We ran r2SCAN+U shifted to the HSE06 gap on Li4MnGeO6 (C2) and found that its photon energy at which the direct absorption coefficient reaches 1 μm⁻¹ is 4.51 eV, its theoretical onset–gap separation (E_onset − E_gap) is 0.18 eV, its photon energy at which the direct absorption coefficient reaches 10 μm⁻¹ is 4.59 eV, its direct absorption coefficient at 589 nm is 0.00 per μm and its ideal PCE at 0.5 μm absorber thickness (direct transitions only) is 0.0 %.
When K9Y3Si12O32F2 (P-1) is calculated with r2SCAN shifted to the HSE06 gap, the photon energy at which the direct absorption coefficient reaches 1 μm⁻¹ is 7.03 eV, the theoretical onset–gap separation (E_onset − E_gap) is 0.55 eV, the photon energy at which the direct absorption coefficient reaches 10 μm⁻¹ is 8.37 eV, the direct absorption coefficient at 589 nm is 0.00 per μm and the ideal PCE at 0.5 μm absorber thickness (direct transitions only) is 0.0 %.
We ran r2SCAN+rVV10 shifted to the HSE06 gap on BeCl₄RbTl (P2₁/m, #11) and found that its photon energy at which the direct absorption coefficient reaches 1 μm⁻¹ is 5.85 eV, its theoretical onset–gap separation (E_onset − E_gap) is 0.14 eV, its photon energy at which the direct absorption coefficient reaches 10 μm⁻¹ is 5.95 eV, its direct absorption coefficient at 589 nm is 0.00 per μm and its ideal PCE at 0.5 μm absorber thickness (direct transitions only) is 0.0 %.
When Ca2SnI6 (P-31m) is calculated with r2SCAN+rVV10 shifted to the HSE06 gap, the photon energy at which the direct absorption coefficient reaches 1 μm⁻¹ is 3.51 eV, the theoretical onset–gap separation (E_onset − E_gap) is 0.05 eV, the photon energy at which the direct absorption coefficient reaches 10 μm⁻¹ is 3.68 eV, the direct absorption coefficient at 589 nm is 0.00 per μm and the ideal PCE at 0.5 μm absorber thickness (direct transitions only) is 1.3 %.